Crystal, Method, Remark, Result, observed
monolayer GeSe on Ta(111), r2SCAN+rVV10 with HSE06 band edges, "the sheet didn't stay whole; this method failed a lab check: a barrier's change between two contacts, against spectra", electron barrier 1.20 eV; hole barrier 0.666 eV, -
Im-3m V(100) on P21/m ZrSe3(001), r2SCAN+rVV10 with HSE06 band edges, this method failed a lab check: a barrier's change between two metals on one substrate, electron barrier 0.0695 eV; hole barrier 0.877 eV, -
tetragonal ZrO₂ (101) with a hexagonal MgB₂ (101̄0) overlayer, r2SCAN+rVV10 with HSE06 band edges, this method failed a lab check: a barrier's change between two metals on one substrate, electron barrier 1.30 eV; hole barrier 4.39 eV, -
Fm-3m Ag(110) on P-1 In4Sn3O12(001), r2SCAN+rVV10 with HSE06 band edges, this method failed a lab check: a barrier's change between two metals on one substrate, electron barrier -0.192 eV; hole barrier 2.97 eV, -
Pm-3m Cu3Au(100) on Fm-3m ScN(100), r2SCAN+rVV10 with HSE06 band edges, this method failed a lab check: a barrier's change between two metals on one substrate, electron barrier 0.0478 eV; hole barrier 0.876 eV, -
rhombohedral TlErS₂ (0001) with a 413 MAX phase AlTi₄N₃ (0001) overlayer, r2SCAN+rVV10 with HSE06 band edges, this method failed a lab check: a barrier's change between two metals on one substrate; 4f levels left out, electron barrier 0.975 eV; hole barrier 0.838 eV, -
cubic RbH (100) with a bcc Na (100) overlayer, r2SCAN+rVV10 with HSE06 band edges, this method failed a lab check: a barrier's change between two metals on one substrate, electron barrier 0.972 eV; hole barrier 2.93 eV, -
rhombohedral BaSiF₆ (101̄0) with a monoclinic Nb₂Se (001) overlayer, r2SCAN+rVV10 with HSE06 band edges, this method failed a lab check: a barrier's change between two metals on one substrate, electron barrier 2.99 eV; hole barrier 7.33 eV, -
orthorhombic Si₂N₂O (010) with a fcc Au (111) overlayer, r2SCAN+rVV10 with HSE06 band edges, this method failed a lab check: a barrier's change between two metals on one substrate, electron barrier 4.63 eV; hole barrier 2.02 eV, -
fluorite CaF₂ (111) with a tetragonal YB₄ (110) overlayer, r2SCAN+rVV10 with HSE06 band edges, this method failed a lab check: a barrier's change between two metals on one substrate, electron barrier 2.91 eV; hole barrier 6.58 eV, -
CaSi/Ge (111) Schottky junction, r2SCAN with HSE06 band edges, -, electron barrier 0.503 eV; hole barrier 0.150 eV, -
tetragonal Sr₃SiO₅ (101) with a cubic TiN (100) overlayer, r2SCAN+rVV10 with HSE06 band edges, this method failed a lab check: a barrier's change between two metals on one substrate, electron barrier 1.58 eV; hole barrier 4.03 eV, -
cubic antiperovskite Ca₃PN (110) with a CsCl-type ThTe (110) overlayer, r2SCAN+rVV10 with HSE06 band edges, this method failed a lab check: a barrier's change between two metals on one substrate, electron barrier 0.493 eV; hole barrier 1.13 eV, -
I4/mcm W5Si3(110) on F-43m AlP(110), r2SCAN+rVV10 with HSE06 band edges, this method failed a lab check: a barrier's change between two metals on one substrate, electron barrier 0.886 eV; hole barrier 1.38 eV, -
Ni(111) on HfO2(101) (tetragonal zirconia structure), r2SCAN+rVV10 with HSE06 band edges, -, electron barrier 2.55 eV, "Ni on HfO2: Schottky barrier for electrons 3.4 eV (ALD film on (100) Si, internal photoemission)"
W/GaSb (110) Schottky junction, r2SCAN with HSE06 band edges, this method failed a lab check: a barrier's change between two contacts on one III–V crystal; this method failed a lab check: a barrier's change between two nitrides or other such compounds on Si or Ge, electron barrier 0.150 eV; hole barrier 0.387 eV, -
spinel Co₃O₄ (100) with a fcc Pt (100) overlayer, r2SCAN+rVV10 with HSE06 band edges, this method failed a lab check: a barrier's change between two metals on one substrate, electron barrier 1.47 eV; hole barrier 1.74 eV, -
monoclinic Zn₃Mo₂O₉ (001) with a tetragonal Nb₅Si₃ (110) overlayer, r2SCAN+rVV10 with HSE06 band edges, this method failed a lab check: a barrier's change between two metals on one substrate, electron barrier 1.29 eV; hole barrier 3.12 eV, -
Cu (100)/single-layer GeSe junction, r2SCAN+rVV10 with HSE06 band edges, "the sheet didn't stay whole; this method failed a lab check: a barrier's change between two contacts, against spectra", electron barrier 0.823 eV; hole barrier 1.05 eV, -
cubic Ge (100) with a body-centered tetragonal In (101) overlayer, r2SCAN+rVV10 with HSE06 band edges, this method failed a lab check: a barrier's change between two metals on one substrate, electron barrier 0.710 eV; hole barrier -0.0386 eV, "In on Ge: Schottky barrier for electrons 0.64 eV (300 K, n-type, highest reported value)"
Rh/CdZnTe₂ (110) Schottky junction, r2SCAN with HSE06 band edges, this method failed a lab check: a barrier's change between two contacts on one III–V crystal; this method failed a lab check: a barrier's change between two nitrides or other such compounds on Si or Ge, electron barrier 0.611 eV; hole barrier 0.866 eV, -
Pm-3m HoRh(110) on P63mc CdS(11-20), r2SCAN+rVV10 with HSE06 band edges, this method failed a lab check: a barrier's change between two metals on one substrate; 4f levels left out, electron barrier -0.174 eV; hole barrier 2.37 eV, -
cubic BAs (110) with a cubic YP (100) overlayer, r2SCAN+rVV10 with HSE06 band edges, this method failed a lab check: a barrier's change between two metals on one substrate, electron barrier 1.21 eV; hole barrier 0.545 eV, -
Cd(0001) on Sc2Si2O7(111) (thortveitite structure), r2SCAN+rVV10 with HSE06 band edges, -, electron barrier 1.78 eV, -